Within r²SCAN, Lu₂C(101̄3) (space group #164) is found to have a work function of 3.5 eV.
Within r2SCAN+rVV10, the (0001) surface of PbSn2Te4 (space group R-3m) is found to have a work function of 5.1 eV.
Within r²SCAN, PtIn(111̄) (space group #12) is found to have a work function of 4.3 eV.
Within r²SCAN, Zr₅CN₄(011̄8) (space group #166) is found to have a work function of 3.5 eV.
The (101̄) facet of tantalum triselenide (TaSe₃) (space group #11) was studied in r2SCAN+D4, where its work function equals 4.5 eV.
SrZr₂N₃(101̄0) (space group #194) was studied in r²SCAN, where its work function equals 2.1 eV.
Within r²SCAN, Nb₄Fe₅Ni₂Si(112̄) (space group #12) is found to have a work function of 4.0 eV.
WPd₈(411) (space group #139) was studied in r²SCAN, where its work function equals 4.8 eV.
Within GGA-PBEsol, the (01-18) surface of Cu4S3 (space group R-3m) is found to have a work function of 5.4 eV.
The (310) surface of Ca5Au2Tl4 (space group Pbam) was studied in r²SCAN, where its work function equals 3.3 eV.
Within r²SCAN, NbNiSi(001) (space group #62) (no spin) is found to have a work function of 4.1 eV.
Fe₂Rh₃Al(011̄2) (space group #164) was studied in r²SCAN, where its work function equals 4.8 eV.